PBE run on NbSe2 (P63/mmc), sheet, 2 layers (remark: doubtful) finished: WF = 5.63 eV
LDA run on B20 RuGe, (0 0 1) face, 9.6 Å thin film finished: WF = 4.87 eV